{"formula": "HfTiN", "sg": "Cmmm, No. 65", "case": "(010) face, 7.5 Å film", "xc": "MACE-MPA-0 (machine-learned potential)", "surface energy per unit area [J m⁻²]": 2.34}